Y4SiSeS2 [P2/m] by HSE03 → density of electronic states g(E) within roughly 0.4 eV on either side of the Fermi level 0.296 states/eV per atom
CuYMg [Pbcm], In substituting for Mg, 1 out of 8 by HSE06 → density of electronic states g(E) within roughly 0.4 eV on either side of the Fermi level 0.541 states/eV per atom
Pt2Ge [P31m], Ru substituting for Pt (11-fold site), 1 out of 18 by BEEF-vdW → density of electronic states g(E) within roughly 0.4 eV on either side of the Fermi level 0.334 states/eV per atom
Pd2Ca3 [P4/mbm], neutral N in an interstitial position, 30-atom host supercell by HSE12 → density of electronic states g(E) within roughly 0.4 eV on either side of the Fermi level 0.310 states/eV per atom